Within HSE06 hybrid DFT, hexagonal-diamond Ge (No. 194) is found to have a computed smallest direct gap of 0.402 eV.